First-principles data

r2SCAN gives Ni-substituting Ti at the [001] symmetric tilt Σ5 (210) grain boundary in CsCl-type NiAl (one impurity atom per 0.73 nm²) (remark: not checked against measurements) a segregation energy from a substitutional site in bulk NiAl (negative if bound) (most stable site) of -1.09 eV.
PBEsol gives Cu in place of an interfacial Ni atom in the NiAl(110)/Ru(0001) coincidence cell (one solute per 0.93 nm² of interface, lattice-matched at 8:15 surface cells with a 30° twist, mismatch strain of -0.2% and -2.2% taken up by Ru) (remark: not checked against measurements; an idealized interface, with no sites tried inside the Ru) a segregation energy from a substitutional site in bulk NiAl (negative if bound) (most stable site) of -0.36 eV.